Calculated properties

α-AlF3(01-12) at its sixfold-coordinated site, ligand transfer F* + NbCl5 → Cl* + NbFCl4, which hands Cl to a top Al atom (originally bonded to 6 F), 1.92 nm² surface cell / rev-vdW-DF2//r2SCAN+rVV10 (remark: r2SCAN+rVV10 missed its lab check on barriers; a higher saddle may lie on the way; a lower path may exist; a more strongly bound state lies off this path) / overall barrier including desorption (largest rise from any state to a later one) 1.59 eV
gaseous Cr(CO)2, name: dicarbonylchromium / binary-encounter-Bethe (BEB) theory on G0W0 levels//ωB97X-D3(BJ) (remark: not checked against measurements; spin-contaminated) / total electron-impact ionization cross section at the peak 11.4 Å² / peak position of the electron-impact ionization cross section 88 eV
Al at the coincidence interface of Rh(111) with Ti(0001), one solute atom per 1.00 nm², matched at 16:13 surface cells, rotated by 13.9°, Ti strained by 1.6% and 1.6% / DFT-r2SCAN (remark: not checked against measurements; an idealized interface, with no sites tried inside the Ti) / ΔE_seg for the most stable segregation site, bulk Rh substitutional reference (negative = attractive) 0.03 eV
transition state of the gas-phase ligand exchange SiH(N(CH3)2)3 + Al(CH3)3 → SiH(CH3)(N(CH3)2)2 + Al(N(CH3)2)(CH3)2, singlet pathway / ωB97X-D3(BJ) / abs(ν_imag) 104 1/cm / Hirshfeld charge of the first reactant fragment -0.09 e
bare C54-phase TiSi2(001), surface Ti atom (bonded to 8 Si, and to C and Ru of the adsorbate; level with the adsorbate-free surface's top heavy atom; one of 2 alike) beside intact adsorbed RuCp2, adsorbed at a surface density of 0.64 × 10¹⁴ per cm² / PBEsol ΔSCF on r2SCAN+rVV10 geometries (remark: its lab check passed, but had no case like this; the thin slab distorts; the surface is metastable, as it has a lower form; partly dissociated, with a bond stretched by over 18%; its calibration, in a metal, may not carry over; a bond of the surface opens) / BE(Ti 2p3/2) relative to the Fermi edge with single-line experimental calibration 453.97 eV
single O adatom on clean InAs(110) / transition-state theory on r2SCAN+rVV10 (remark: this method missed its lab check on barriers; the saddle lies beneath the surface; may depend on the cell and k-mesh; the prefactor is assumed, and may be tenfold off) / adatom hop rate per path along the easy diffusion direction at 25 °C 2.3e-12 s⁻¹ / adatom hop rate per path along the easy diffusion direction at 100 °C 2e-07 s⁻¹ / adatom hop rate per path along the easy diffusion direction at 250 °C 0.082 s⁻¹ / adatom hop rate per path along the easy diffusion direction at 400 °C 110 s⁻¹
[RuBr2(H2O)4]+ (solvent: water), octahedral, S = 1/2 / B3LYP-D4/C-PCM with no outer waters / bond length r(O-H) at the H bearing the most positive charge 0.973 Å / zero-point energy correction 272.3 kJ mol⁻¹ / coordination number of Ru 6
cubic diamond (carbon), substitutional gallium, charge +1, spin 1, about C3v symmetry, nucleus: C with 4 C at 1.51 to 1.56 Å, 1.51 Å from the atom with the most spin, mean of 6 alike / DFT-HSE06 (remark: probably depends on the cell's size) / smallest-magnitude principal value of the ¹³C hyperfine tensor 0.08 MHz / ¹³C hyperfine principal value A_2 (intermediate in magnitude) -4.69 MHz / principal ¹³C hyperfine coupling constant of largest magnitude -6.10 MHz / core spin-polarisation contribution to the ¹³C Fermi contact term -1.83 MHz